Task: estimate the GGA-PBE result for CoPt5GeSi5 (space group Pm).
Answer: avg. NN distance at the Co site (6 neighbors) 2.405 Å

Q: What does GGA-PBEsol give for CoFeTiO5 (space group Cm)?
A: The avg. NN distance at the Co site (6 neighbors) is 1.901 Å.

Task: estimate the rVV10 result for cobalt chloride (CoCl2) (space group C2/m, no. 12).
Answer: avg. NN distance at the Co site (6 neighbors) 2.454 Å

Q: What does GGA-PBEsol give for PtPd2CoSi4 (space group Pm, no. 6)?
A: The avg. NN distance at the Co site (6 neighbors) is 2.347 Å.